DFT results

| crystal | symmetry | case | functional | remark | result |
|---|---|---|---|---|---|
| clean Si0.5Ge0.5(001) 2x1 | - | reaction PH3(g) → PH2* + H* (dissociative adsorption) at the two atoms of one dimer (bare Si and bare Si), 2.46 nm² cell | transition-state theory on r2SCAN+rVV10 | this method missed its lab check on barriers; one random arrangement of the alloy | log10 of the rate of crossing the barrier in s⁻¹ (from the gas at 1 Torr, per free site, 800 °C) 4.6; log10 of the rate of crossing the barrier in s⁻¹ (from the gas at 1 Torr, per free site, 1000 °C) 4.4; log10 of the rate constant of crossing the barrier in s⁻¹ (from the adsorbed state, 400 °C) 6.7; log10 of the rate constant of crossing the barrier in s⁻¹ (from the adsorbed state, 600 °C) 8.0; log10 of the rate constant of crossing the barrier in s⁻¹ (from the adsorbed state, 800 °C) 8.9; log10 of the rate constant of crossing the barrier in s⁻¹ (from the adsorbed state, 1000 °C) 9.4 |
| an isolated pair of neutral Mg and Pt atoms | - | lowest electronic state found, positive if the Pt end is positive | scalar-relativistic r2SCAN | - | dipole moment (1.2 Å apart) -0.56 D; dipole moment (1.3 Å apart) -0.63 D; dipole moment (1.4 Å apart) -1.34 D; dipole moment (1.5 Å apart) -2.20 D; dipole moment (1.6 Å apart) -2.75 D; dipole moment (1.8 Å apart) -3.38 D |
| an isolated pair of neutral C and Ne atoms | - | lowest electronic state found, spin-unrestricted | scalar-relativistic r2SCAN | - | net number of unpaired spins (0.8 Å apart) 2; net number of unpaired spins (0.9 Å apart) 2; net number of unpaired spins (1 Å apart) 2; net number of unpaired spins (1.1 Å apart) 2; net number of unpaired spins (1.2 Å apart) 2; net number of unpaired spins (1.3 Å apart) 2 |
| Ti-doped polar orthorhombic ZrO2 (Pca2₁) with Ti on 6.25% of cation sites | - | (111) film at -3% biaxial strain, one quasi-random Zr30Ti2O64 cell | r2SCAN+rVV10 | not checked against measurements | lattice constant a 5.190 Å; lattice constant b 4.988 Å; lattice constant c 5.015 Å |
| gaseous CoOBr | - | name: bromooxocobalt | binary-encounter-Bethe (BEB) theory on Hartree-Fock orbitals with an ωB97M-V threshold | not checked against measurements; its ionization threshold is unsure; Hartree-Fock's electronic state may differ from DFT's | electron-impact ionization rate coefficient (Maxwellian electrons, kT = 2 eV) 2e-16 m³/s; electron-impact ionization rate coefficient (Maxwellian electrons, kT = 3 eV) 1.7e-15 m³/s; electron-impact ionization rate coefficient (Maxwellian electrons, kT = 5 eV) 1.1e-14 m³/s; electron-impact ionization rate coefficient (Maxwellian electrons, kT = 10 eV) 5.7e-14 m³/s |
| the second intermediate in the aqueous cleavage of the Si-O bond of SiF2-O in the ring SiF2O(SiH2O) (a cluster model of strained SiO2) by HF2⁻ | - | 3 further explicit waters, etchant at 1 mol/L, associative path; at this point: adduct | B3LYP-D4/C-PCM | - | Si-O distance (bond to the leaving group) 1.968 Å |
| monoclinic HfO2 | P21/c, No. 14 | zirconium-for-hafnium substitution, net spin 0 μB at charge 0 and 1 μB at charge -1 | DFT-r2SCAN | one charge would lose its carrier to a band; the host also self-traps holes; such values missed their lab check | emission width at 0 K (hole capture at charge -1) 0.49 eV |
| the gas-phase dissociative ionization e⁻ + Ir(SiH3)(CO) → Ir(CO)⁺ + SiH3 + 2 e⁻ | - | - | r2SCAN-D4//ωB97X-D3(BJ) | not checked against measurements; includes a large, rough spin-orbit shift | thermochemical threshold energy at 0 K 11.58 eV |
| AlN glass | - | reaction Al-N + NH3 → Al-NH2 + H-N of one molecule with one Al-N bond, at one 1.86 Å bond picked for a low product, with the attacked Al bonded to 4 N, and the leaving N to 4 Al at angles of 94°, 101° and 139° to the bond | PBE0-D3(BJ) on r2SCAN+rVV10 geometries | a learned potential made the glass; the attacked bond doesn't fully break | calculated gap of the cell at Γ (at the transition state) 4.77 eV; calculated gap of the cell at Γ (in the product) 4.78 eV |
| gas-phase dissociation Ru(EtCp)Me → RuMe + EtCp | - | - | ωB97M-V//ωB97X-D3(BJ) | not checked against measurements | bond dissociation energy at 0 K 3.90 eV |
| otherwise H-terminated Si(110) | - | band of the umbrella of CH3 bonded to Si (one mode per cell) at the reacting site before the step SiH2CH3* → SiH* + CH4(g) (at two bonded surface atoms (Si-SiH2CH3 and Si-H)), 1.3 nm² cell | DFT-PBEsol | - | harmonic wavenumber 1204 cm-1 |
| Ga2O3 in the amorphous phase | - | O atom (bonded to 4 Ga at 1.85 to 2.12 Å), defect-free, quenched sample 2 | r2SCAN with semicore states | such values missed their lab check; a learned potential made the glass | quadrupole coupling C_Q of ¹⁷O -2.18 MHz |
| a-InGaZnO (In:Ga:Zn = 3:1:2) | - | Zn atom (bonded to 4 O at 1.91 to 2.06 Å), defect-free, quenched sample 2 | DFT-r2SCAN | such values missed their lab check; a learned potential made the glass | quadrupole coupling C_Q of ⁶⁷Zn 25.3 MHz; field-gradient asymmetry η 0.42 |
| InGaZnO4 in the amorphous phase | - | 24 Ga atoms, defect-free, quenched sample 1 | r2SCAN with semicore states | such values missed their lab check; a learned potential made the glass | mean size of the quadrupole coupling C_Q of ⁷¹Ga (over all) 17.1 MHz; mean size of the quadrupole coupling C_Q of ⁷¹Ga (over the 19 bonded to 4 O) 16.3 MHz; mean size of the quadrupole coupling C_Q of ⁷¹Ga (over the 5 bonded to 5 O) 20.5 MHz |
| SiOCH, modeled as methylated amorphous SiO2 with 2.8 Si-CH3 and 1.4 OH per nm² | - | reaction MeSH → SMe* + H* (by S-H scission, opening one of the surface's Si-O bonds; MeSH = methanethiol), 1.45 nm² cell | r2SCAN+rVV10 | one patch of a glass that a learned potential made; the slab may have a lower form | Bader charge of the reacting Si atom at the transition state 3.27 e; Bader charge of the reacting O atom at the transition state -1.56 e; Bader charge of the reacting S atom at the transition state -0.57 e; Bader charge of the reacting H atom at the transition state 0.44 e |
| 4H-SiC | P63mc | O on C's site next to P on Si's site, in its lowest form at each charge | DD-r2SCAN | not checked against measurements | transition level above valence band (+2/+1) 1.10 eV; pressure coefficient of the transition level's height above the valence band (+2/+1) 6 meV/GPa; pressure coefficient of the transition level's depth below the conduction band (+2/+1) -3 meV/GPa |